[DFT (r2SCAN)] InGaZnO4 (amorphous, low density, 5.53 g/cm³), Zn atom (bonded to 4 O; 3.30 Å from the defect) at an O vacancy (charge +2; the missing O was bonded to 1 In, 1 Ga and 1 Zn; nearest metals Ga at 1.8 Å, Zn at 1.8 Å, In at 2.2 Å, Zn at 2.8 Å and Zn at 3.3 Å) (remark: such values missed their lab check; a learned potential made the glass): quadrupole coupling C_Q of ⁶⁷Zn = -23.0 MHz, field-gradient asymmetry η = 0.53